Computed values

| crystal | space group | system | method | remark | result | experimental value |
|---|---|---|---|---|---|---|
| Sc10Sb3Te3 | P-62m | substitutional I on the Te site, sublattice concentration 1/6 | OFR2 | - | substitution energy 1.42 eV | - |
| Mg3Zn3S4Se2 | Cm | Sb substituting for Se (next to 2 Mg and 2 Zn), 1 in 6 | PBEsol | - | total spin magnetic moment of the cell 1 μB; maximum local spin moment 0.278 μB | - |
| BiNO4 | Aem2 | - | rVV10 | - | enthalpy of formation -0.79 eV/atom | - |
| Y3NiZn2Al3 | P-62m | (10-10) surface plane, film thickness 6.0 Å | vdW-DF3-opt2 | - | calculated electronic band gap 0.00 eV | - |
| Sc6Se2TeS3 | C2 | - | PBEsol | - | DOS near E_F (about ±0.4 eV) 0.499 states/eV per atom; E_mix (ref. Sc3SeS2 and Sc3SeTe2, both Immm) 8.416 meV atom⁻¹ | - |
| TiNb3Mo5 | Imm2 | - | PET-MAD-S 1.6 (machine-learned potential) | - | Hill-averaged shear modulus G_H 58.33 GPa; VRH Young's modulus 155.2 GPa; Γ-point frequency of the computational cell's topmost phonon branch 246.2 cm^-1; E_mix (ref. Nb4Mo5 and Ti4Mo5, both I4/mmm) -7.843 meV atom⁻¹; ν_VRH 0.330; aggregate compressional wave velocity V_P 5.064 km/s | - |
| Cu6BiAsS8 | F-43m | - | PET-MAD-S 1.6 (machine-learned potential) | - | enthalpy of formation -0.28 eV/atom | - |
| Cs2GeCl4Br2 | I4/mmm | - | r²SCAN | - | enthalpy of formation -1.57 eV/atom | - |
| Ta2SnSe4 | Imm2 | (100) surface, 6.8 Å film | r²SCAN | - | γ_surf 0.87 J/m² | - |
| Ti2ZnAl3 | P6_3/mmc | neutral Al-on-Zn antisite, vs. pure elements, 36 atoms/cell | vdW-DF2 | doubtful: it includes the strain energy of another functional's geometry | E_f -0.25 eV | - |
| In5AlP5Sb | P3m1 | - | B3PW91 | - | calculated widest band gap in the vicinity of the Fermi level 0.347 eV; calculated energy of the lowest unoccupied state relative to the highest occupied state 0.347 eV | - |
| U2O2Te | I4/mmm | neutral missing U atom, 25-atom simulation cell | PBEsol | - | average outward displacement of the defect's nearest neighbors 0.157 angstrom; maximum change in position of a host atom 0.158 angstrom | - |
| W2Os4GaSn | P4/mmm | - | RPA@r2SCAN | doubtful: it includes the strain energy of another functional's geometry | E_mix (ref. WOs2Ga and WOs2Sn, both P4/mmm) 14.81 meV atom⁻¹ | - |
| B2NAs | C2 | sheet, 2 layers | r2SCAN+D3(BJ) | - | VBM depth below vacuum 5.51 eV | - |
| Ba2Cu4SnGe3 | C222 | substitutional Sb on the Ge site (4-fold site), sublattice concentration 1/9 | r2SCAN+SOC | doubtful: it includes the strain energy of another functional's geometry | substitution energy -0.40 eV | - |
| VMo2TaS8 | Imm2 | neutral missing S atom (site 3 of 4), 24-atom simulation cell | r2SCAN+D3(BJ) | - | average outward displacement of the defect's nearest neighbors -0.016 angstrom; maximum change in position of a host atom 0.051 angstrom | - |
| LaScGa2 | P4/mmm | substitutional Li on the Ga site, doped with 5% lithium | r²SCAN | - | DOS near E_F (about ±0.4 eV) 0.591 states/eV per atom | - |
| silver(I) chloride | R3m | substitutional Br on the Cl site (site 2 of 3), sublattice concentration 1/12 | DSH | - | calculated widest band gap in the vicinity of the Fermi level 4.300 eV; calculated energy of the lowest unoccupied state relative to the highest occupied state 4.300 eV | undoped AgCl (face-centred cubic, Fm-3m): band gap 3.3 eV |
| LaHCl2 | R3m | sheet, 1 ML | rev-vdW-DF2 | - | VBM depth below vacuum 7.69 eV | - |
| YScIn4N6 | C2/m | - | PBEsol | - | average volume per atom 12.7 Å³/atom | - |
| MgHf2Ni2 | - | (100) film, ca. 7 Å thick, in the ordered crystal's own setting, outermost Hf sites occupied by Ti | rev-vdW-DF2 | - | net spin moment 0.05 Bohr magnetons per atom | - |
| WMo2Se4Te2 | - | substitutional Bi on the Se site (site 2 of 4) in a sheet, sublattice concentration 1/12 | HSE06 | doubtful | conduction band minimum below the vacuum level 5.13 eV | - |
| Ba2SrIn | P4/mmm | substitutional Eu on the Sr site, sublattice concentration 1/8 | PBEsol | - | substitution energy 0.27 eV | - |
| La2Au3AgAl4 | P-4m2 | neutral missing Al atom (site 1 of 3), 30-atom simulation cell | r²SCAN | - | DOS near E_F (about ±0.4 eV) 0.550 states/eV per atom | - |
| TaWMo2C4 | P3m1 | substitutional N on the C site (next to 3 Ta and 3 W), sublattice concentration 1/16 | r²SCAN | - | substitution energy -1.82 eV | - |
| Fe5Pt2PdNi2 | P4/mmm | (110) surface, 5.6 Å film | r²SCAN | - | DOS near E_F (about ±0.2 eV) 0.722 states/eV per atom; maximum local spin moment 3.422 μB | - |
| WTi3Mo2C6 | C2/m | (110) surface, 8.6 Å film | PBEsol | - | DOS near E_F (about ±0.2 eV) 0.427 states/eV per atom | - |
| SrPdP | P-6m2 | (11-20) surface, 6.1 Å film | HSE06 | - | work function Φ 3.07 eV | - |
| Ba3Mg4La | P4/mmm | substitutional Ca on the La site, sublattice concentration 1/4 | PBEsol | - | substitution energy 0.01 eV | - |
| antimony triselenide | P2_1/c | - | TM | - | m_h* (harmonic average over directions) 0.532 m0 | - |
| tellurium tetraiodide | P-1 | substitutional Cl on the I site (1-fold site), sublattice concentration 1/24 | PET-OMat-S+D3(BJ) (machine-learned potential) | - | substitution energy -0.50 eV | - |
| Ca5Ir3O12 | P-62m | substitutional Cd on the Ca site (6-fold site), sublattice concentration 1/10 | mBEEF | - | DOS near E_F (about ±0.4 eV) 0.545 states/eV per atom | - |